1. melt-quenched amorphous Te50Sb27As17Se6: r²SCAN+rVV10 (remark: a learned potential made the glass) high-frequency dielectric constant 19.3, static relative permittivity 51.3